Calculated properties

zincblende ZnS (F-43m), substitutional Mo impurity at the Zn site; r2SCAN (remark: the spin is unsure); unpaired-electron count n_unp at a net charge of +2: 2; unpaired-electron count n_unp at a net charge of -2: 4; local magnetic moment on the Mo atom in charge state +2, within its PAW sphere: 1.61 μB; local magnetic moment on the Mo atom in charge state -2, within its PAW sphere: 3.02 μB
Ge4SeS3 (P-1), substitutional Bi impurity at the S site, ordered alloy, Wyckoff position 2i, coordinated by 3 Ge at an average distance of 2.43 Å; r2SCAN+rVV10; unpaired-electron count n_unp at a net charge of +1: 0.0; unpaired-electron count n_unp at a net charge of 0: 1; unpaired-electron count n_unp at a net charge of -1: 0.0; local magnetic moment on the Bi atom in charge state 0, within its PAW sphere: 0.28 μB